Simulation summary

Q: What does r2SCAN meta-GGA give for a random alloy of Ca2Ga0.214Al1.786O5 (space group Ima2)?
A: The E_form is -3.23 eV atom⁻¹.

Task: estimate the r2SCAN+rVV10 with HSE06 band edges result for the Ge(As) defect in K3Ag3As2 (space group R-3m) (in the growth that favours it most).
Answer: ΔE_f(q = +1) with the Fermi energy at the VBM 0.78 eV, ΔE_f(q = 0) with the Fermi energy at the VBM 0.95 eV and ΔE_f(q = -1) with the Fermi energy at the VBM 1.73 eV

Task: estimate the r2SCAN on a learned potential's paths result for Ba migration by the interstitial mechanism in cubic BaSnO3 (space group Pm-3m) (charge: 2, path: the easiest that leads in all three directions).
Answer: E_m (3D) 1.79 eV

Q: What does r2SCAN meta-GGA give for diffusion of interstitial indium in Si (singly positive)?
A: The migration barrier in all three dimensions is 1.03 eV.

Task: estimate the r2SCAN meta-GGA result for the neutral V(Mg) defect in BiMg2O2(PO4) (space group Cmcm) (Mg-rich).
Answer: defect formation enthalpy ΔH_f 9.60 eV

Q: What does HSE06 hybrid DFT give for Al on Zr's site next to Ca on Zr's site in monoclinic ZrO2 (space group P21/c) (remark: the host may rearrange around Al_Zr–Ca_Zr(-1); the host may rearrange around Ca_Zr(0))?
A: The binding energy E_b for (Al(Zr)-Ca(Zr)) (q = -1) from Al(Zr) (q = -1) + Ca(Zr) (q = 0) (energy cost of separating the pair) is 1.31 eV.

Q: What does r2SCAN+rVV10 with HSE06 band edges give for the Al(Sn) defect in Al4SnSe7 (space group Pc) (in the growth that favours it most)?
A: The ΔE_f(q = +1) with the Fermi energy at the VBM is -0.13 eV, the ΔE_f(q = 0) with the Fermi energy at the VBM is 1.62 eV and the ΔE_f(q = -1) with the Fermi energy at the VBM is 3.77 eV.

Task: estimate the r2SCAN meta-GGA result for the (100) facet of HoCu4In (space group F-43m) (top layer a half layer of Ho, then 2 Cu).
Answer: outward relaxation of surface Ho atoms relative to the slab center -0.26 Å

Task: estimate the HSE06 hybrid DFT result for the Y(Hf)–La(Hf) complex in m-HfO2 (remark: the host may rearrange around La_Hf–Y_Hf(0)).
Answer: magnetic moment (q = 0) 0 μB

Q: What does r2SCAN with HSE06 band edges give for interstitial Al in monoclinic GaAlO3 (space group C2/m) (remark: further charges may be stable)?
A: The transition level (3+/+) above E_v is 3.77 eV and the transition level (3+/+) below E_c is 1.37 eV.

Q: What does r2SCAN meta-GGA give for the (103) facet of Ca3PdAg2 (space group P4/mmm) (top layer Ca3PdAg2, then Ca3PdAg2)?
A: The E_vac − E_F is 2.86 eV.

Task: estimate the r2SCAN meta-GGA result for the (001) facet of SrCa2YS4 (space group P2/m) (top layer a half layer of SrCa, then 2 S).
Answer: E_vac − E_F 2.95 eV

Experimentally, InAs (F-43m) has an ionisation energy of 5.42 eV.
Task: estimate the HSE06 hybrid DFT result for the (100) facet of InAs (top layer a half layer of In, then As, from the bulk band edges).
Answer: IP 4.87 eV

Q: What does r2SCAN meta-GGA give for the (100) facet of forsterite (Mg2SiO4) (top layer Mg, then 2 O)?
A: The energy of occupied surface states above the valence band maximum is 0.12 eV, the energy of the lowest unoccupied surface state below the CBM is 0.89 eV and the isotropic part of the surface stress tensor (positive for tension) is -2.0 N/m.

Q: What does HSE06 hybrid DFT give for the O(As)–O(As) complex in AlAs?
A: The binding energy E_b for (O(As)-O(As)) (q = +2) from O(As) (q = +1) + O(As) (q = +1) (energy cost of separating the pair) is 0.06 eV.

Q: What does r2SCAN meta-GGA give for the (010) facet of Hf4C3O (space group Cmmm) (top layer Hf2CO, then Hf2C2)?
A: The E_vac − E_F is 2.30 eV.

Task: estimate the r2SCAN meta-GGA result for the (100) surface of B2 NiAl (space group Pm-3m) (ending in half a plane of Ni over Al).
Answer: outward relaxation of surface Ni atoms relative to the slab center -0.15 Å

Task: estimate the r2SCAN+rVV10 result for NaMg2(SO3)2(OH)·H2O (space group P-1).
Answer: E_exfol 36.0 meV/Å^2, exfoliation energy 59 meV/atom, E_exf (unrelaxed layer) 43.3 meV/Å^2, monolayer IP 5.65 eV and monolayer electron affinity 0.73 eV

Task: estimate the DD-RSH-CAM result for interstitial Mg in SrMg2S3 (space group P-3m1) (remark: further charges may be stable).
Answer: double donor level (2+/+) above E_v 4.07 eV, double donor level (2+/+) below E_c 0.12 eV, donor level (+/0) above E_v 4.16 eV and donor level (+/0) below E_c 0.03 eV

Task: estimate the r2SCAN with HSE06 band edges result for the V(F) defect in SrY2F8 (space group C2/m) (site 8j at 0.19 0.14 0.57) (remark: further charges may be stable).
Answer: donor level (+/0) above E_v 7.54 eV, donor level (+/0) below E_c 1.87 eV, acceptor level (0/-) above E_v 8.19 eV and acceptor level (0/-) below E_c 1.22 eV

Q: What does HSE06 hybrid DFT give for the (010) surface of Sr2InAlS5 (space group Cmc21) (ending in InS over S, from the bulk band edges)?
A: The electron affinity χ is 3.60 eV.

Q: What does HSE06 hybrid DFT give for the H(i)–V(O) complex in ZnO?
A: The metastable triple donor level (3+/2+) above E_v is 1.59 eV and the metastable triple donor level (3+/2+) below E_c is 0.94 eV.

Q: What does HSE06 hybrid DFT give for the V(Se)–Cl(Se) complex in ZnSe?
A: The metastable triple donor level (3+/2+) above E_v is 1.35 eV and the metastable triple donor level (3+/2+) below E_c is 1.06 eV.

Q: What does r2SCAN+rVV10 give for USnSe4 (space group C2/m)?
A: The E_exfol is 16.8 meV/Å^2, the exfoliation energy is 77 meV/atom, the monolayer DOS at E_F is 0.27 per eV per atom, the single-layer work function Φ is 5.48 eV and the single-layer total magnetization is 1.66 μB per formula unit.